According to transition-state theory on optB88-vdW//r2SCAN+rVV10, methoxo(methyl)bis(methylcyclopentadienyl)hafnium adsorbed on amorphous Al2O3 surface bearing 7.2 OH groups per nm² (surface cell area 2.22 nm²) (remark: not checked against measurements; includes a rearrangement of the surface; one patch of a glass that a learned potential made; the slab has a lower form) has an Arrhenius activation energy of molecular desorption at 250 °C of 1.38 eV, a log10 of the molecular desorption rate constant in s⁻¹ at 150 °C of 6.3, a log10 of the molecular desorption rate constant in s⁻¹ at 250 °C of 9.4, a log10 of the molecular desorption rate constant in s⁻¹ at 350 °C of 11.5 and a log10 of the molecular desorption rate constant in s⁻¹ at 450 °C of 13.0.

According to transition-state theory on optB88-vdW//r2SCAN+rVV10, MoO2Cl2 adsorbed on a full inhibitor layer of bis(dimethylamino)dimethylsilane (bound by SiMe2(NMe2)2 + H* → SiC4H12N* + C2H7N; 2.0 per nm²), less one molecule per cell, on β-Si3N4(0001) with 6.0 OH and 6.0 NH per nm² (1.50 nm² cell) (remark: not checked against measurements; the slab has a lower form; with estimated vibrations) has an Arrhenius activation energy of molecular desorption at 400 °C of 0.97 eV, a log10 of the molecular desorption rate constant in s⁻¹ at 250 °C of 7.7, a log10 of the molecular desorption rate constant in s⁻¹ at 400 °C of 9.8 and a log10 of the molecular desorption rate constant in s⁻¹ at 550 °C of 11.1.

At the transition-state theory on ωB97M-V//r2SCAN+rVV10 level, (tert-butylimido)tris(dimethylamido)tantalum adsorbed on a full inhibitor layer of (dimethylamino)trimethylsilane (bound by SiMe3(NMe2) + H* → SiC3H9* + C2H7N; 0.7 per nm²) on methylated amorphous SiO2 (a model of SiOCH), with 2.8 Si-CH3 and 1.4 OH per nm² (1.45 nm² cell) (remark: not checked against measurements; one patch of a glass that a learned potential made; the slab may have a lower form; with estimated vibrations) shows an Arrhenius activation energy of molecular desorption at 250 °C of 0.95 eV, a log10 of the molecular desorption rate constant in s⁻¹ at 150 °C of 8.4, a log10 of the molecular desorption rate constant in s⁻¹ at 250 °C of 10.6 and a log10 of the molecular desorption rate constant in s⁻¹ at 350 °C of 12.0.

According to transition-state theory on optB88-vdW//r2SCAN+rVV10, tetraisopropoxohafnium adsorbed on a full inhibitor layer of acetic acid (bound by AcOH → C2H3O2* + ½ H2; 7.4 per nm²) on bare W(110) slab (surface cell area 1.48 nm²) (remark: not checked against measurements; with estimated vibrations) has an Arrhenius activation energy of molecular desorption at 250 °C of 1.05 eV, a log10 of the molecular desorption rate constant in s⁻¹ at 150 °C of 7.4, a log10 of the molecular desorption rate constant in s⁻¹ at 250 °C of 9.8 and a log10 of the molecular desorption rate constant in s⁻¹ at 350 °C of 11.4.